Simulation summary

crystal, system, method, remark, log10 of the upper-bound bimolecular rate constant in cm³/(molecule·s) at 100 °C (high-pressure limit), log10 of the upper-bound bimolecular rate constant in cm³/(molecule·s) at 200 °C (high-pressure limit), log10 of the upper-bound bimolecular rate constant in cm³/(molecule·s) at 300 °C (high-pressure limit), log10 of the upper-bound bimolecular rate constant in cm³/(molecule·s) at 400 °C (high-pressure limit)
gas-phase ligand exchange between CuI and BCl₃ to form CuCl and BCl₂I, -, collision-limit rate theory on ωB97M-V//ωB97X-D3(BJ), "not checked against measurements; no saddle was found, and the real rate may be far lower", -19.0, -16.8, -15.4, -14.4
protolytic elimination of HF from In(NH₂)F₂ + NH₃ to form In(NH₂)₂F in the gas phase, -, collision-limit rate theory on r2SCAN-D4//ωB97X-D3(BJ), "the same calculation in ωB97M-V missed its lab check on rates; no saddle was found, and the real rate may be far lower; the pair may be trapped as a complex", -16.2, -14.7, -13.7, -13.0
the gas-phase protolysis Ir(Me-amd)(CO)2 + HI → IrI(CO)2 + HMe-amd, "HMe-amd: N,N'-dimethylacetamidine, Me-amd: N,N'-dimethylacetamidinate", collision-limit rate theory on PW6B95-D3(BJ)//ωB97X-D3(BJ), "the same calculation in ωB97M-V missed its lab check on rates; no saddle was found, and the real rate may be far lower; the pair may be trapped as a complex; a second search found a slower path, over a saddle", -12.8, -11.4, -10.5, -10.0
protolytic elimination of HF from Ga(NH₂)F₂ + NH₃ to form Ga(NH₂)₂F in the gas phase, -, collision-limit rate theory on PBE0-D3(BJ)//ωB97X-D3(BJ), "the same calculation in ωB97M-V missed its lab check on rates; no saddle was found, and the real rate may be far lower; the pair may be trapped as a complex", -14.6, -13.3, -12.4, -11.8
gas-phase protolysis of the tantalum complex Ta(N(CH₃)₂)5 by HCOOH to give Ta(N(CH₃)₂)4(HCOO) + HN(CH₃)₂, -, collision theory for hard spheres 5 Å across, "not checked against measurements; no saddle was found, and the real rate may be far lower", -9.5, -9.4, -9.4, -9.3
the gas-phase ligand exchange Sc(N(CH3)2)3 + SiH2Cl2 → Sc(N(CH3)2)2Cl + SiH2ClN(CH3)2, -, collision theory for hard spheres 5 Å across, "not checked against measurements; no saddle was found, and the real rate may be far lower", -9.6, -9.5, -9.5, -9.4
protolytic elimination of HCl from Al(NH₂)Cl₂ + NH₃ to form Al(NH₂)₂Cl in the gas phase, -, collision-limit rate theory on ωB97M-V//ωB97X-D3(BJ), "this method missed its lab check on rates; no saddle was found, and the real rate may be far lower; the pair may be trapped as a complex", -18.4, -16.5, -15.1, -14.2
the gas-phase ligand exchange ScCl3 + In(CH3)3 → Sc(CH3)Cl2 + In(CH3)2Cl, -, collision-limit rate theory on r2SCAN-D4//ωB97X-D3(BJ), "not checked against measurements; no saddle was found, and the real rate may be far lower; the pair may be trapped as a complex", -16.3, -14.7, -13.6, -12.8